First-principles data

| Crystal | Symmetry | Case | Method | Remark | Electron-phonon resistivity at 300 K [μΩ·cm] | observed |
|---|---|---|---|---|---|---|
| BaRhGeSi2 | I4mm | - | PBEsol | - | 29.9 | - |
| ordered Ti2Se0.5S0.5 | No. 187 | constrained to the Hf4SeS lattice | PBEsol | doubtful | 149.8 | - |
| AuB | No. 139 | - | r2SCAN | - | 14.9 | - |
| NiAl2 | P-62m | on the lattice of IrAl2 | r2SCAN | - | 23.4 | - |
| NbW2RuC4 | No. 35 | - | PBEsol | - | 25.9 | - |
| Y4RuZn3 | No. 123 | - | PBEsol | - | 55.0 | - |
| PtAu2In | I-4m2 | - | PBEsol | - | 9.9 | - |
| L12 TiNi3 | Pm-3m | - | r2SCAN | doubtful: two programs disagree under PBEsol | 14.6 | - |
| NbW2 | Cmme | - | PBEsol | - | 6.8 | - |
| rock-salt ZrN | - | biaxial ε∥ = -3%, (111) plane | PBEsol | - | 10.2 | unstrained ZrN (cubic, Fm-3m): resistivity = 21.1 μΩ cm |
| MgAgNiAl | No. 216 | - | PBEsol | - | 6.3 | - |
| infinite-layer SrCuO2 | P4/mmm | +3.6% uniaxial strain along [110] | r2SCAN | - | 14.8 | - |